When LiFeP (space group P4/nmm) is calculated with r2SCAN meta-GGA, the maximum local magnetic moment is 2.37 Bohr magnetons, the Js is 0.00 T and the energy advantage of parallel spin alignment over the best alternative arrangement is -168 meV per magnetic atom.
We ran r2SCAN meta-GGA on LuPdB (space group P6₃/mmc) and found that its maximum local magnetic moment is 0.06 Bohr magnetons, its Js is 0.06 T, its absolute spin polarisation at the Fermi level is 4 % and its energy advantage of parallel spin alignment over the best alternative arrangement is 1 meV per magnetic atom.
When UO₂(OH) (space group I4/m) is calculated with r²SCAN+U, the maximum local magnetic moment is 0.83 Bohr magnetons, the Js is 0.00 T and the energy advantage of parallel spin alignment over the best alternative arrangement is -9.9 meV per magnetic atom.
When Rb₂Fe(SO₄)F₂ (space group P1̄) is calculated with r²SCAN+U, the maximum local magnetic moment is 3.40 Bohr magnetons, the Js is 0.00 T and the energy advantage of parallel spin alignment over the best alternative arrangement is -1 meV per magnetic atom.
When UOsIrSi2 (space group P4/nmm) is calculated with r2SCAN meta-GGA, the maximum local magnetic moment is 2.20 Bohr magnetons, the Js is 0.00 T, the absolute spin polarisation at the Fermi level is 0.0 % and the energy advantage of parallel spin alignment over the best alternative arrangement is -43 meV per magnetic atom.
When MgNiMn2F8 (space group Immm) is calculated with GGA-PBE, the maximum local magnetic moment is 4.15 Bohr magnetons, the Js is 0.62 T and the energy advantage of parallel spin alignment over the best alternative arrangement is -66 meV per magnetic atom.
When FeNF₃ (space group I4₁md) is calculated with r²SCAN+U, the maximum local magnetic moment is 4.09 Bohr magnetons, the Js is 0.00 T and the energy advantage of parallel spin alignment over the best alternative arrangement is -85.1 meV per magnetic atom.
When NaSrNi₂O₆ (space group P6̄m2) is calculated with r2SCAN meta-GGA (remark: the magnetic order is undecided), the maximum local magnetic moment is 0.21 Bohr magnetons, the Js is 0.10 T, the absolute spin polarisation at the Fermi level is 100 % and the energy advantage of parallel spin alignment over the best alternative arrangement is 0.0 meV per magnetic atom.
When Ni₂Pd₄CuZn (space group P4/mmm) is calculated with r2SCAN meta-GGA, the maximum local magnetic moment is 1.12 Bohr magnetons and the absolute spin polarisation at the Fermi level is 74 %.
When Cs2FeAuF6 (space group I4/mmm) is calculated with r²SCAN+U, the maximum local magnetic moment is 4.03 Bohr magnetons, the Js is 0.00 T and the energy advantage of parallel spin alignment over the best alternative arrangement is -8 meV per magnetic atom.
When Mn2SbI (space group P4mm) is calculated with r²SCAN+rVV10, the maximum local magnetic moment is 4.20 Bohr magnetons, the Js is 0.00 T and the energy advantage of parallel spin alignment over the best alternative arrangement is -258.4 meV per magnetic atom.
We ran r2SCAN meta-GGA on Ti5P3H (space group P63/mcm) and found that its maximum local magnetic moment is 0.36 Bohr magnetons, its Js is 0.18 T, its absolute spin polarisation at the Fermi level is 27 % and its energy advantage of parallel spin alignment over the best alternative arrangement is 4 meV per magnetic atom.